Computed values

Q: What does DFT (r2SCAN) give for GeLi4O6Si (Pmn21)?
A: The V/N is 10.2 Å³ per atom.

Task: estimate the DFT (r2SCAN) result for Zr2Si3Sb (Cmcm).
Answer: net magnetic moment μ 0.00 μ_B/atom

Q: What does hybrid DFT (HSE06) give for Al4F30In4MgNi (P-1)?
A: The computed bandgap energy is 2.11 eV.

Task: estimate the r²SCAN+rVV10 result for LaMgPd (P-62m).
Answer: V/N 23.7 Å³ per atom

Q: What does r²SCAN+rVV10 give for AlMn2N3 (P-3m1)?
A: The net magnetic moment μ is 0.00 μ_B/atom.

Q: What does DFT (r2SCAN) give for LaScGe (P4/nmm)?
A: The shear modulus G is 38 GPa and the elastic modulus (E) is 95 GPa.

Q: What does DFT (r2SCAN) give for UZr2C3 (C2/m)?
A: The mass density is 9.14 g/cm3, the E_hull (compound itself excluded from the hull) is 3 meV per atom, the cohesive energy is 7.38 eV atom⁻¹ and the DOS at EF is 0.51 per eV per atom.

Task: estimate the DFT (r2SCAN) result for a neutral O monovacancy in AsGaO6Si (P312) (in the oxygen-rich limit).
Answer: formation enthalpy 4.35 eV